{"formula": "W4NbSi10", "sg": "I4/mmm", "case": "As_Si (site 3 of 5), doped with 5% arsenic", "xc": "GGA-PBEsol", "electronic density of states near the Fermi level (within about 0.4 eV) [states/eV per atom]": 0.203}